Al1 As1 Ga1 Sb1 (112̄0) surface (R3m, No. 160), 10.4 Å thin film; DFT (r2SCAN); ionization potential (IP) 5.1 eV
S1 Se1 Si1 (P2₁/c, No. 14), 2D form, 3L; HISS; ionization potential (IP) 7.2 eV
Ag2 S2 Se1 Te1 (010) surface (Cmc2₁, No. 36), 4.2 Å thin film; hybrid DFT (HSE06); ionization potential (IP) 5.6 eV
Al2 O3 (010) surface (C2/c, No. 15), 11.5 Å thin film; DFT (PBEsol); ionization potential (IP) 7.1 eV
As3 B5 Sb2 (100) surface (C2, No. 5), 7.8 Å thin film; hybrid DFT (HSE06); ionization potential (IP) 5.5 eV
SnGe4Se2Te3 (R3m), (11-20) surface, 8.3 Å film; DFT-LDA; ionization potential (IP) 4.9 eV
γ-InSe (R3m), sheet, 3 layers; SCAN+rVV10; ionization potential (IP) 5.7 eV
Cd2 Hg1 Se2 Te1 (100) surface (Imm2, No. 44), 11.0 Å thin film; mBEEF; ionization potential (IP) 5.6 eV